DFT results

r²SCAN predicts that Na5InF8 (#166) (relaxed from C2/m) has a volume per atom of 14.6 Å^3/atom.